DFT results

Crystal & Space group & Theory & Density of states within about 0.4 eV of the Fermi level [states/eV per atom] \\
\hline
SnSb$_{2}$Se$_{2}$Te$_{2}$ & R$\bar{3}$m & LAK & 0.384 \\